Calculated properties

| Compound | Symmetry | Functional | Density of states within about 0.2 eV of the Fermi level [states/eV per atom] |
|---|---|---|---|
| Y2IrSi2 | P4/mbm, #127 | DFT (r2SCAN) | 0.469 |
| LaZr2Ir2 | I4/mmm, #139 | MS2 | 0.748 |